DFT results

When Ni(111) on AlF3(11−20) (rhombohedral trifluoride structure) is calculated with r2SCAN+rVV10, the interface spacing is 2.40 angstrom. When amorphous La0.8Ta0.2O1.7 on 4H-SiC is calculated with r2SCAN with hybrid band edges (remark: a learned potential made the glass), the VBO (barrier for holes) is 1.894 eV. We ran r2SCAN+rVV10 on the Bi2GeTe4(0001)/WSe2(0001) interface and found that its work of interfacial separation is 0.27 J/m^2, its minimum distance across the interface d_min is 3.70 angstrom and its interface dipole potential is 0.02 eV. When the Ca4As2O(001)/GaP(110) interface is calculated with r2SCAN+rVV10, the work of interfacial separation is 0.66 J/m^2, the minimum distance across the interface d_min is 2.31 angstrom and the interface dipole potential is -1.58 eV. Experimentally, the interface of SiC with GaN has a conduction band offset of 0.62 eV (in size, on 6H-SiC, type-II). When cubic GaN(100) on a SiC(100) (F-43m) substrate, fit 2 is calculated with HSE06 (remark: this method missed its lab check), the E_c(GaN) - E_c(SiC) is 0.43 eV. When a film of HfNi2Ga on AlGaN2(000-1) is calculated with r2SCAN, the specific interface energy γ_i is 0.46 J/m^2. We ran r2SCAN+rVV10 with HSE06 band edges on Fd-3m Si(110) on F-43m BeTe(110) and found that its E_v(Si) - E_v(BeTe) is 0.25 eV. When a film of IrO2 on SiGe(110) is calculated with r2SCAN, the specific interface energy γ_i is -4.75 J/m^2. When a film of PtTe on GaP(001) is calculated with r2SCAN with HSE06 band edges (remark: this method failed its lab check), the n-type Schottky barrier height is 1.38 eV and the p-type Schottky barrier height is 0.85 eV. When the HfSi2(021)/IrO2(100) interface is calculated with r2SCAN+rVV10, the work of interfacial separation is 4.48 J/m^2, the minimum distance across the interface d_min is 1.64 angstrom and the contact potential difference Φ(HfSi2) − Φ(IrO2) is -1.37 eV. When Ho on Ga2AsP(001) is calculated with r2SCAN with HSE06 band edges (remark: this method failed a lab check: a barrier's change between two contacts on one III–V crystal; this method failed a lab check: a barrier's change between two nitrides or other such compounds on Si or Ge; 4f levels left out), the n-type Schottky barrier height is 0.44 eV and the p-type Schottky barrier height is 1.37 eV. We ran r2SCAN with HSE06 band edges on YB12 on Si(001) (remark: this method failed its lab check) and found that its n-type Schottky barrier height is 0.34 eV and its p-type Schottky barrier height is 0.78 eV. We ran HSE06 + SOC on the Zn0.1875Mg0.8125S–ZnSe0.8125Te0.1875 heterointerface on ZnSe(001) and found that its E_c(ZnSe0.8125Te0.1875) - E_c(Zn0.1875Mg0.8125S) is -0.353 eV, its E_v(Zn0.1875Mg0.8125S) - E_v(ZnSe0.8125Te0.1875) is -1.806 eV, its theoretical band gap E_g of Zn0.1875Mg0.8125S is 4.164 eV and its theoretical band gap E_g of ZnSe0.8125Te0.1875 is 2.005 eV. When Ag solute in Al at 450 K is calculated with r2SCAN, the GB segregation free energy is -0.223 eV, the E_seg,min is -0.273 eV and the excess volume per solute atom is 1.893 Å^3. We ran r2SCAN with hybrid band edges on a-Ga0.7Zr0.3O1.65 on a SiGe substrate (remark: a learned potential made the glass; this method failed its lab check) and found that its CBO (Ga0.7Zr0.3O1.65 relative to SiGe) is 0.588 eV and its VBO (barrier for holes) is 3.833 eV. We ran r2SCAN+rVV10 with HSE06 band edges on YScO3(100) on a RuSb2(110) substrate and found that its E_v(YScO3) - E_v(RuSb2) is -2.75 eV and its E_c(YScO3) - E_c(RuSb2) is 3.03 eV. When an α-W(110) contact to ScPtSb(110) is calculated with r2SCAN+rVV10 with HSE06 band edges (remark: this method failed a lab check: a barrier's change between two metals on one substrate), the n-type Schottky barrier height is 0.62 eV and the p-type Schottky barrier height is 0.16 eV. We ran r2SCAN+rVV10 on the NdSe(100)/LaYO3(001) interface (remark: this method failed a lab check: work of separation) and found that its work of interfacial separation is 1.08 J/m^2. When As2Te3(001) on an In4Sn3O12(001) substrate is calculated with r2SCAN+rVV10 with HSE06 band edges, the E_v(As2Te3) - E_v(In4Sn3O12) is 2.97 eV and the E_c(As2Te3) - E_c(In4Sn3O12) is 0.85 eV. We ran r2SCAN+rVV10 with HSE06 band edges on an AuSn4(010) contact to NdOCl(001) (remark: this method failed a lab check: a barrier's change between two metals on one substrate; 4f levels left out) and found that its n-type Schottky barrier height is 1.98 eV and its p-type Schottky barrier height is 3.96 eV. We ran r2SCAN+rVV10 with HSE06 band edges on P63/mmc Al5C3N(0001) on P-4m2 InGaP2(112) [zincblende (110)] and found that its E_v(Al5C3N) - E_v(InGaP2) is 0.55 eV and its E_c(Al5C3N) - E_c(InGaP2) is 1.07 eV. When the MgTi2O5(001)/HfS2(0001) interface is calculated with r2SCAN+rVV10, the work of interfacial separation is 0.30 J/m^2, the minimum distance across the interface d_min is 2.91 angstrom and the interface dipole potential is -0.09 eV. We ran r2SCAN+rVV10 on the CaZn2P2(0001)/HfS2(0001) interface and found that its work of interfacial separation is 0.34 J/m^2, its minimum distance across the interface d_min is 2.72 angstrom and its interface dipole potential is -0.27 eV. When the SrHBr(001)/ZnSnAs2(100) interface is calculated with r2SCAN+rVV10, the work of interfacial separation is 0.34 J/m^2, the minimum distance across the interface d_min is 2.91 angstrom and the interface dipole potential is 0.13 eV.